TiSiO4 (Cmmm, No. 65) was studied in revPBE, where its lowest optical phonon at the zone centre (negative if imaginary) equals -42.47 cm⁻¹.

Within GGA-PBE, TiSiC2 (P3m1, No. 156) is found to have a lowest optical phonon at the zone centre (negative if imaginary) of 59.74 cm⁻¹.

GaAlAsSb (R3m) was studied in PET-OMAD-S+D3(BJ) (machine-learned potential), where its lowest optical phonon at the zone centre (negative if imaginary) equals 53.21 cm⁻¹.

Within SevenNet-0 (machine-learned potential), ZrSnGe2O8 (Cmmm, No. 65) is found to have a lowest optical phonon at the zone centre (negative if imaginary) of 104.8 cm⁻¹.